Task: estimate the r²SCAN+rVV10 result for a 6-atom Cu cluster on bare AlN(10-10) (unreacted with the surface) (remark: this method missed its lab check; the flat form isn't level).
Answer: energy of the heaped or upright form less the flat-lying form 0.20 eV

Q: What does DD-RSH-CAM give for Fe on Al's site in GaAl7N8 (Cm) (an ordered alloy, on the 2a site with 4 N neighbours at a mean 1.90 Å)?
A: The Fe–N nearest-neighbour bond length for charge +1 is 1.93 Å, the Fe displacement from the ideal lattice site, charge state +1 is 0.05 Å, the Fe–N nearest-neighbour bond length for charge 0 is 1.96 Å, the Fe displacement from the ideal lattice site, charge state 0 is 0.01 Å, the Fe–N nearest-neighbour bond length for charge -1 is 2.05 Å and the Fe displacement from the ideal lattice site, charge state -1 is 0.01 Å.

Task: estimate the DFT-r2SCAN result for the O_C–V_C complex in 3C-silicon carbide (F-43m, cubic) (most stable configuration on the diffusion path) (remark: a rival form or path lies close; not checked against measurements).
Answer: relaxation volume for q = +2, EF at the VBM -1.5 Å³ and charge-state +2 relaxation volume, Fermi level pinned to the conduction band edge -2.4 Å³

Q: What does rev-vdW-DF2 give for the ScI3 + AlH2 → AlH2I + ScI2 reaction with all species adsorbed on Al/Sc-terminated Al3Sc(111) (remark: this method puts whole depositions too far uphill)?
A: The ΔE_rxn (species adsorbed separately) is 1.09 eV.

Q: What does rev-vdW-DF2//PBE0-D3(BJ) give for the gas-phase reaction CH3CH(CH3)CH(CH3)CH3 → CH3C(CH3)C(CH3)CH3 + H2 (remark: not checked against measurements)?
A: The reaction enthalpy at 298 K is 97.4 kJ/mol.

Task: estimate the ωB97X-D3(BJ) result for gaseous XeF2⁺ (doublet, cation of: xenon difluoride).
Answer: ZPVE 0.081 eV

Task: estimate the r²SCAN+rVV10 result for a surface O atom (bonded to H and 2 Ga; 1.8 Å below the adsorbate-free surface's top heavy atom) beside reacted F2 (split into F (on Ga and Zn) and F (on Ga)) on amorphous InGaZnO4 with 6.9 OH per nm² (coverage 0.86 per nm²) (remark: one small patch, and a learned potential made the glass; the surface is metastable, as it has a lower form; other products may be lower).
Answer: d(O–H) 0.97 Å, shortest O–Ga bond 1.89 Å and maximum O–Ga bond length 2.26 Å

Task: estimate the PBEsol ΔSCF on r²SCAN+rVV10 geometries result for a C atom (in C2H6In; bonded to 3 H and In; one of 2 alike) of reacted InMe3 (split into C2H6In (on F) and CH3 (on Hf)) on surface-fluorinated (-111)-oriented monoclinic HfO2 (fluorine areal density 18.3 nm⁻²) (surface coverage 0.76 nm⁻²) (remark: its lab check passed, but had no case like this; the surface is metastable, as it has a lower form; other products may be lower).
Answer: binding energy Eb of the carbon 1s level with respect to the vacuum level of the surface without adsorbates (calibrated to one measured line) 290.50 eV